First-principles data

compound & symmetry & system & method & remark & fault energy [mJ/m²] \\
\hline
CdTe & F-43m, No. 216 & (111) coherent twin boundary, rotational twin, free-hole concentration 2×10²⁰ cm⁻³ & HSE06 on r2SCAN geometries & not checked against measurements; the cell has little or no gap & 4.6 \\
SiC & F-43m, No. 216 & antiphase domain boundary on (110), electron-doped to 2×10²⁰ free carriers/cm³, after lateral sliding from ideal registry & HSE06 on r2SCAN geometries & not checked against measurements; the cell has little or no gap & 2184 \\